First-principles data

quartz (SiO2) (No. 154), complex of a phosphorus dopant on a silicon site and a sulfur dopant on an oxygen site, lowest formation energy configuration for each q / HSE (remark: not checked against measurements) / minimum principal component of the elastic dipole tensor, charge state +1, Fermi level at the valence band maximum (positive for expansion): -2.9 eV / intermediate principal double-force moment of the defect (elastic dipole, positive = expansive), charge +1, Fermi level at the top of the valence band: 0.6 eV / largest principal value of the elastic dipole tensor in charge state +1 with the Fermi level at the VBM (positive for lattice expansion): 6.6 eV
diamond cubic Si (Fd-3m), In on Si's site next to Pt on Si's site, in its lowest form at each charge / DD-r2SCAN / minimum principal component of the elastic dipole tensor, charge state +1, Fermi level at the valence band maximum (positive for expansion): 4.7 eV / intermediate principal double-force moment of the defect (elastic dipole, positive = expansive), charge +1, Fermi level at the top of the valence band: 7.1 eV / largest principal value of the elastic dipole tensor in charge state +1 with the Fermi level at the VBM (positive for lattice expansion): 7.1 eV
4H-SiC, complex of a sulfur dopant on a carbon site and a vacancy on the silicon sublattice, lowest formation energy configuration for each q / DD-r2SCAN (remark: not checked against measurements) / minimum principal component of the elastic dipole tensor, charge state -1, Fermi level at the valence band maximum (positive for expansion): 6.4 eV / intermediate principal double-force moment of the defect (elastic dipole, positive = expansive), charge -1, Fermi level at the top of the valence band: 10.8 eV / largest principal value of the elastic dipole tensor in charge state -1 with the Fermi level at the VBM (positive for lattice expansion): 18.2 eV
monoclinic ZrO2 (No. 14), complex of a niobium dopant on a zirconium site and an oxygen self-interstitial, lowest formation energy configuration for each q / HSE (remark: not checked against measurements) / minimum principal component of the elastic dipole tensor, charge state -1, Fermi level at the valence band maximum (positive for expansion): -8.5 eV / intermediate principal double-force moment of the defect (elastic dipole, positive = expansive), charge -1, Fermi level at the top of the valence band: -3.9 eV / largest principal value of the elastic dipole tensor in charge state -1 with the Fermi level at the VBM (positive for lattice expansion): 2.0 eV
alpha-GaN, complex of a calcium dopant on a gallium site and hydrogen at an interstitial site, lowest formation energy configuration for each q / DD-r2SCAN (remark: not checked against measurements) / minimum principal component of the elastic dipole tensor, charge state +1, Fermi level at the valence band maximum (positive for expansion): 14.5 eV / intermediate principal double-force moment of the defect (elastic dipole, positive = expansive), charge +1, Fermi level at the top of the valence band: 19.6 eV / largest principal value of the elastic dipole tensor in charge state +1 with the Fermi level at the VBM (positive for lattice expansion): 20.0 eV
bixbyite In2O3 (No. 206), complex of a molybdenum dopant on an indium site and a vacancy on the indium sublattice, lowest formation energy configuration for each q / r²SCAN (remark: not checked against measurements) / lowest principal elastic dipole moment at charge 0 (positive sign: defect expands the lattice): -3.6 eV / P2 (q = 0), elastic dipole tensor eigenvalue with P1 ≤ P2 ≤ P3 (positive for expansion): -0.5 eV / largest eigenvalue of the defect force-dipole tensor at charge 0 (positive when the defect expands the lattice): 1.6 eV
m-HfO2, niobium dopant on a hafnium site, lowest formation energy configuration for each q / HSE (remark: the supercell may bias an open shell's anisotropy; not checked against measurements) / minimum principal component of the elastic dipole tensor, charge state -1, Fermi level at the valence band maximum (positive for expansion): -0.8 eV / intermediate principal double-force moment of the defect (elastic dipole, positive = expansive), charge -1, Fermi level at the top of the valence band: 0.9 eV / largest principal value of the elastic dipole tensor in charge state -1 with the Fermi level at the VBM (positive for lattice expansion): 5.6 eV
HfZrO4 (No. 7), complex of a lanthanum dopant on a zirconium site and an yttrium dopant on a zirconium site, alloy with ordered site occupancies, energetically preferred defect structure taken separately for each charge / HSE (remark: the pair may not be bound; not checked against measurements) / minimum principal component of the elastic dipole tensor, charge state -2, Fermi level at the valence band maximum (positive for expansion): 20.1 eV / intermediate principal double-force moment of the defect (elastic dipole, positive = expansive), charge -2, Fermi level at the top of the valence band: 32.5 eV / largest principal value of the elastic dipole tensor in charge state -2 with the Fermi level at the VBM (positive for lattice expansion): 35.6 eV
diamond-cubic Ge, complex of a substitutional indium dopant and a substitutional nitrogen dopant, lowest formation energy configuration for each q / DD-r2SCAN / lowest principal elastic dipole moment at charge 0 (positive sign: defect expands the lattice): -7.5 eV / P2 (q = 0), elastic dipole tensor eigenvalue with P1 ≤ P2 ≤ P3 (positive for expansion): -7.5 eV / largest eigenvalue of the defect force-dipole tensor at charge 0 (positive when the defect expands the lattice): -6.3 eV
α-Al2O3 (No. 167), complex of a hafnium dopant on an aluminum site and hydrogen at an interstitial site, lowest formation energy configuration for each q / r²SCAN (remark: the supercell may bias an open shell's anisotropy; not checked against measurements) / minimum principal component of the elastic dipole tensor, charge state -1, Fermi level at the valence band maximum (positive for expansion): 9.6 eV / intermediate principal double-force moment of the defect (elastic dipole, positive = expansive), charge -1, Fermi level at the top of the valence band: 29.2 eV / largest principal value of the elastic dipole tensor in charge state -1 with the Fermi level at the VBM (positive for lattice expansion): 34.8 eV
zinc blende GaAs (No. 216), palladium dopant on a gallium site, lowest formation energy configuration for each q / DD-r2SCAN (remark: the spin is unsure) / minimum principal component of the elastic dipole tensor, charge state -1, Fermi level at the valence band maximum (positive for expansion): -2.8 eV / intermediate principal double-force moment of the defect (elastic dipole, positive = expansive), charge -1, Fermi level at the top of the valence band: -1.9 eV / largest principal value of the elastic dipole tensor in charge state -1 with the Fermi level at the VBM (positive for lattice expansion): 5.2 eV
rutile GeO2 (No. 136), complex of a gallium dopant on a germanium site and a gallium dopant on a germanium site, lowest formation energy configuration for each q / HSEsol (remark: the supercell may bias an open shell's anisotropy; not checked against measurements) / minimum principal component of the elastic dipole tensor, charge state -1, Fermi level at the valence band maximum (positive for expansion): 5.9 eV / intermediate principal double-force moment of the defect (elastic dipole, positive = expansive), charge -1, Fermi level at the top of the valence band: 12.8 eV / largest principal value of the elastic dipole tensor in charge state -1 with the Fermi level at the VBM (positive for lattice expansion): 14.0 eV
wurtzite AlN (P63mc), Ca on Al's site next to Mg on Al's site, in its lowest form at each charge / HSE (remark: the spin is unsure; not checked against measurements) / lowest principal elastic dipole moment at charge 0 (positive sign: defect expands the lattice): 17.2 eV / P2 (q = 0), elastic dipole tensor eigenvalue with P1 ≤ P2 ≤ P3 (positive for expansion): 25.1 eV / largest eigenvalue of the defect force-dipole tensor at charge 0 (positive when the defect expands the lattice): 25.5 eV
monoclinic Ga2O3, complex of a magnesium dopant on a gallium site and a gallium self-interstitial, lowest formation energy configuration for each q / DD-r2SCAN (remark: not checked against measurements) / lowest principal elastic dipole moment at charge 0 (positive sign: defect expands the lattice): 14.3 eV / P2 (q = 0), elastic dipole tensor eigenvalue with P1 ≤ P2 ≤ P3 (positive for expansion): 25.9 eV / largest eigenvalue of the defect force-dipole tensor at charge 0 (positive when the defect expands the lattice): 46.1 eV
zinc blende ZnTe, bismuth dopant on a zinc site, lowest formation energy configuration for each q / HSE (remark: not checked against measurements) / minimum principal component of the elastic dipole tensor, charge state -1, Fermi level at the valence band maximum (positive for expansion): 8.1 eV / intermediate principal double-force moment of the defect (elastic dipole, positive = expansive), charge -1, Fermi level at the top of the valence band: 8.4 eV / largest principal value of the elastic dipole tensor in charge state -1 with the Fermi level at the VBM (positive for lattice expansion): 10.0 eV